First-principles data

r2SCAN on r2SCAN+rVV10 geometries run on bare anatase TiO2(101), surface Ti atom (bonded to 5 O, and to O of the adsorbate; 0.7 Å below the adsorbate-free surface's top heavy atom) beside intact adsorbed acetic acid, coverage 0.86 per nm² finished: atoms-in-molecules (AIM) charge on Ti in the ground state = 2.32 e, final-state Bader charge of Ti, including the core-hole charge = 2.12 e